## Sr3Mg2Al4 (C2/m)
DFT-PBEsol results
formation energy per atom: -0.13 eV/atom

## Pt2Ag3 intermetallic (R-3m, #166)
optB86b-vdW results
DOS within ~0.4 eV of EF: 0.408 states/eV per atom

## orthorhombic Ti3Sn, (110) slab, 10.0 Å thick
DFT-PBEsol results
calculated band gap: 0.00 eV

## tin germanide (SnGe5) (P2_1/m, #11)
DFT (r2SCAN) results
formation energy per atom: 0.04 eV/atom